Calculated properties

Q: What does PBEsol on rescaled r2SCAN geometries give for a free-standing 0.38 nm thick (110) film of cubic CoSi2 (Fm-3m) (2 monolayers, 300 K, transport along [1-10]) (remark: not checked against measurements)?
A: The conductance per unit width in the ballistic limit (Fermi energy shifted by -0.2 eV) is 4.91 G₀/nm, the conductance per unit width in the ballistic limit (Fermi energy shifted by -0.1 eV) is 4.41 G₀/nm, the conductance per unit width in the ballistic limit (Fermi energy shifted by +0.1 eV) is 3.59 G₀/nm and the conductance per unit width in the ballistic limit (Fermi energy shifted by +0.2 eV) is 3.26 G₀/nm.

Task: estimate the DFT-r2SCAN result for a free-standing 0.47 nm thick (110) film of cubic Nb (Im-3m) (2 monolayers, 300 K, transport along [1-1-1]) (remark: not checked against measurements).
Answer: width-normalised Sharvin conductance GSh/W 10.1 G₀/nm, Sharvin conductance per unit area 1.67 ×10¹⁵ S/m², per-area ballistic conductance ratio (G/A)/(G/A)_bulk 0.903 and conductivity normalised by its bulk value at the same constant τ 0.801

Task: estimate the PBEsol on rescaled r2SCAN geometries result for a free-standing 1.14 nm thick (100) film of cubic Rh (Fm-3m) (6 layers of atoms, upper face decorated with ordered fluorine adatoms (6.9 nm⁻²), J ∥ [001], T = 300 K) (remark: not checked against measurements).
Answer: width-normalised Sharvin conductance GSh/W 20.9 G₀/nm, Sharvin conductance per unit area 1.43 ×10¹⁵ S/m², per-area ballistic conductance ratio (G/A)/(G/A)_bulk 0.597, conductivity normalised by its bulk value at the same constant τ 0.381 and ballistic conductance normalised by that of the bare film for the same transport direction 0.742

Task: estimate the DFT-r2SCAN result for a free-standing 0.76 nm thick (111) film of cubic CoSi (P213) (Co-terminated upper face with the next Si layer 0.71 Å below the cut, dissimilar lower face, 12 atomic layers, I ∥ [1-21] at 300 K) (remark: not checked against measurements; magnetic here, unlike the bulk, perhaps spuriously; functionals differ widely on its moments).
Answer: width-normalised Sharvin conductance GSh/W 1.77 G₀/nm, Sharvin conductance per unit area 0.181 ×10¹⁵ S/m², per-area ballistic conductance ratio (G/A)/(G/A)_bulk 2.72, conductivity normalised by its bulk value at the same constant τ 3.61 and relative contribution of the majority spin channel to the total ballistic conductance 59 %

Q: What does DFT-r2SCAN give for a free-standing 1.11 nm thick (111) film of cubic Ir (Fm-3m) (5 layers of atoms, upper face decorated with ordered oxygen adatoms (7.8 nm⁻²), J ∥ [10-1], T = 300 K) (remark: not checked against measurements)?
A: The conductance per unit width in the ballistic limit (Fermi energy shifted by -0.2 eV) is 20.6 G₀/nm, the conductance per unit width in the ballistic limit (Fermi energy shifted by -0.1 eV) is 20.8 G₀/nm, the conductance per unit width in the ballistic limit (Fermi energy shifted by +0.1 eV) is 20.0 G₀/nm and the conductance per unit width in the ballistic limit (Fermi energy shifted by +0.2 eV) is 17.8 G₀/nm.

Q: What does DFT-r2SCAN give for a free-standing 0.75 nm thick (100) film of RuAl (Pm-3m) (5 atomic layers, both faces Al-terminated, 300 K, current along [011]) (remark: not checked against measurements)?
A: The conductance per unit width in the ballistic limit (Fermi energy shifted by -0.2 eV) is 5.61 G₀/nm, the conductance per unit width in the ballistic limit (Fermi energy shifted by -0.1 eV) is 4.89 G₀/nm, the conductance per unit width in the ballistic limit (Fermi energy shifted by +0.1 eV) is 4.33 G₀/nm and the conductance per unit width in the ballistic limit (Fermi energy shifted by +0.2 eV) is 4.13 G₀/nm.

Q: What does PBEsol on rescaled r2SCAN geometries give for a free-standing 1.78 nm thick (101) film of tetragonal WSi2 (I4/mmm) (18 atomic layers thick, terminated on each side by Si 0.99 Å above the next W plane before relaxation, current in the [1-1-1] direction at 300 K) (remark: not checked against measurements)?
A: The width-normalised Sharvin conductance GSh/W is 7.93 G₀/nm, the Sharvin conductance per unit area is 0.345 ×10¹⁵ S/m², the per-area ballistic conductance ratio (G/A)/(G/A)_bulk is 2.06 and the conductivity normalised by its bulk value at the same constant τ is 0.874.

Task: estimate the RPBE on rescaled r2SCAN geometries result for a free-standing 0.7 nm thick (001) film of Ni2Si (Pnma) (12 atomic layers, both faces Ni-terminated and cut 0.64 Å above the next Si layer, 300 K, current along [010]) (remark: not checked against measurements).
Answer: conductance per unit width in the ballistic limit (Fermi energy shifted by -0.2 eV) 5.84 G₀/nm, conductance per unit width in the ballistic limit (Fermi energy shifted by -0.1 eV) 5.72 G₀/nm, conductance per unit width in the ballistic limit (Fermi energy shifted by +0.1 eV) 6.46 G₀/nm and conductance per unit width in the ballistic limit (Fermi energy shifted by +0.2 eV) 7.44 G₀/nm

Task: estimate the RPBE on rescaled r2SCAN geometries result for a free-standing 0.64 nm thick (100) film of cubic TiN (Fm-3m) (3 layers of atoms, upper face decorated with ordered fluorine adatoms (5.6 nm⁻²), J ∥ [011], T = 300 K) (remark: not checked against measurements).
Answer: width-normalised Sharvin conductance GSh/W 7.47 G₀/nm, Sharvin conductance per unit area 0.903 ×10¹⁵ S/m², per-area ballistic conductance ratio (G/A)/(G/A)_bulk 0.734, conductivity normalised by its bulk value at the same constant τ 0.647 and ballistic conductance normalised by that of the bare film for the same transport direction 0.776

Q: What does RPBE on rescaled r2SCAN geometries give for a free-standing 0.66 nm thick (100) film of cubic Ta (Im-3m) (4 monolayers, 300 K, transport along [001]) (remark: not checked against measurements)?
A: The width-normalised Sharvin conductance GSh/W is 6.42 G₀/nm, the Sharvin conductance per unit area is 0.745 ×10¹⁵ S/m², the per-area ballistic conductance ratio (G/A)/(G/A)_bulk is 0.428 and the conductivity normalised by its bulk value at the same constant τ is 0.274.

Q: What does DFT-r2SCAN give for a free-standing 0.61 nm thick (100) film of Al3Sc (Pm-3m) (3 atomic layers, both faces Al-terminated, with 6 F atoms/nm² adsorbed in an ordered layer on the top face, 300 K, current along [010]) (remark: not checked against measurements)?
A: The conductance per unit width in the ballistic limit (Fermi energy shifted by -0.2 eV) is 4.48 G₀/nm, the conductance per unit width in the ballistic limit (Fermi energy shifted by -0.1 eV) is 4.86 G₀/nm, the conductance per unit width in the ballistic limit (Fermi energy shifted by +0.1 eV) is 5.65 G₀/nm and the conductance per unit width in the ballistic limit (Fermi energy shifted by +0.2 eV) is 5.24 G₀/nm.

Q: What does PBEsol on rescaled r2SCAN geometries give for a free-standing 0.99 nm thick (110) film of CuAl2 (I4/mcm) (9 atomic layers, both faces Al-terminated and cut 1.35 Å above the next Al layer, with 4.9 F atoms/nm² adsorbed in an ordered layer on the top face, 300 K, current along [1-1-1]) (remark: not checked against measurements)?
A: The width-normalised Sharvin conductance GSh/W is 7.87 G₀/nm, the Sharvin conductance per unit area is 0.615 ×10¹⁵ S/m², the per-area ballistic conductance ratio (G/A)/(G/A)_bulk is 0.626, the conductivity normalised by its bulk value at the same constant τ is 0.416 and the ballistic conductance normalised by that of the bare film for the same transport direction is 0.635.